DFT results

| formula | space group | case | functional | remark | formation enthalpy change of the defect in charge state -2 with -2% equibiaxial strain in the (001) plane, Fermi energy at the valence-band edge [meV] |
|---|---|---|---|---|---|
| monoclinic hafnia | #14 | Hᵢ-La_Hf pair, lowest-energy configuration for each charge state | HSE | it may have changed its form; not checked against measurements | 446 |